Computed values

* Pd$_{3}$S$_{8}$ (R$\bar{3}$, No. 148): r2SCAN optical reflectivity R at 450 nm 22 %, optical reflectivity R at 550 nm 28 %, optical reflectivity R at 633 nm 51 %, optical reflectivity R at 650 nm 54 %
* Sc2Zn5In (Cmcm): r2SCAN average volume per atom 18 Å3/atom
* AuCuSb$_{4}$ (P2$_{1}$/c, No. 14): r2SCAN antimony 5p occupation number per atom 3.3, band center ε_5p − E$_{F}$ of occupied Sb states -3.20 eV
* ZrBa$_{2}$H$_{8}$ (Pnma, No. 62): r2SCAN shifted to the HSE06 gap energy at which direct absorption first reaches 1 per micrometre 4.02 eV, calculated E$_{onset}$ − E$_{g}$ 0.18 eV, energy at which direct absorption first reaches 10 per micrometre 4.15 eV, direct optical absorption coefficient α at λ = 589 nm 0.00 per μm, ideal solar cell efficiency for a 0.5 μm thick absorber with direct absorption only 0.0 %
* CdCuCsF$_{6}$ (Imma, No. 74): r2SCAN E$_{form}$ -2.3 eV/atom
* PtCoB (Fdd2, No. 43): r2SCAN plasma energy 2.91 eV, v$_{F}$,rms 2.60 ×10⁵ m/s, ρ·λ 18.5 ×10⁻¹⁶ Ω m², lowest free-carrier plasma energy 2.86 eV, largest principal plasma frequency 2.99 eV, ρ$_{0λ}$ along the best axis 16.7 ×10⁻¹⁶ Ω m²
* Zn$_{5}$Ag$_{5}$Ca$_{2}$ (Pmmm, No. 47): r2SCAN hyperbolic window width 0.00 eV, ⟨ε$_{2}$^inter⟩ (800–2500 nm) 29
* Al$_{4}$CuPtSc$_{2}$ (Amm2, No. 38): r2SCAN hyperbolic window width 0.00 eV, ⟨ε$_{2}$^inter⟩ (800–2500 nm) 31
* Al$_{4}$Cu$_{3}$Ni (P4/mmm, No. 123): r2SCAN lightness in the CIE L*a*b* color space 86, a* coordinate in CIELAB color space -2, b* 1, chroma (C*$_{ab}$) 2
* SnZnCs$_{2}$Cl$_{6}$ (Fm$\bar{3}$m, No. 225): r2SCAN+rVV10 shifted to the HSE06 gap energy at which direct absorption first reaches 10 per micrometre 3.49 eV, direct optical absorption coefficient α at λ = 589 nm 0.00 per μm, ideal solar cell efficiency for a 0.5 μm thick absorber with direct absorption only 0.9 %
* Tl2BrCl (P4/mmm): r2SCAN+rVV10 shifted to the HSE06 gap ordinary index n$_{o}$ at 589 nm (E ⊥ c) 2.27, n (E ∥ c, λ = 589 nm) 2.26
* AgBa$_{3}$As$_{4}$ (Immm, No. 71): r2SCAN+rVV10 electric field gradient V$_{zz}$ at Ag 10.0 ×10²¹ V/m², asymmetry parameter η of the Ag EFG tensor 0.18, electric field gradient V$_{zz}$ at As 22.8 ×10²¹ V/m², asymmetry parameter η of the As EFG tensor 0.81, modulus of the arsenic nuclear quadrupole coupling e²Qq/h 171 MHz, highest pure quadrupole resonance frequency of arsenic 94.4 MHz